{"compound": "dissociation of adsorbed CH3CH(CH3)OH into CH3C(CH3)OH* and H* on Ru(0001) bearing 2.9 trimethylenemethane per nm²", "system": "1.02 nm² cell, tmm: trimethylenemethane", "method": "optB88-vdW//rev-vdW-DF2", "remark": "the same calculation in rev-vdW-DF2 missed its lab check on clean surfaces' barriers; it binds differently on the clean surface", "change in transition-state energy from the clean surface, with both energies relative to the gas [eV]": 1.15}